## an O vacancy with added 2 H near the interface of SiO2 on Si0.75Ge0.25(001) strained to Si, 0.3 Å into the Si0.75Ge0.25 from interface 1
r2SCAN results
remark: one site in one model; not checked against measurements
passivation energy gain relative to 2 free H atoms (positive = bound), for charge 0 both with and without the added atoms: 5.10 eV
dissociation energy into 2 free H atoms, Fermi level at the VBM of Si<sub>0.75</sub>Ge<sub>0.25</sub>: 5.10 eV
binding energy of 2 H atoms with respect to free atoms, positive for bound, Fermi level at the middle of the Si<sub>0.75</sub>Ge<sub>0.25</sub> band gap: 5.10 eV
binding energy relative to 2 free H atoms (positive if bound), Fermi level at the CBM of Si<sub>0.75</sub>Ge<sub>0.25</sub>: 5.10 eV